r²SCAN+U predicts that Li3Mn2Cl8 in C2/m has a nearest neighbours (Mn–Cl) of 2.34 Å and a nearest neighbours (Li–Cl) of 2.49 Å.
r²SCAN+rVV10 gives SrEu2SbBr3 in P4/mmm, tetragonal a mean Bader charge (Sr) of 1.49 e, a mean Bader charge (Eu) of 1.43 e, a mean Bader charge (Sb) of -1.88 e and a mean Bader charge (Br) of -0.83 e.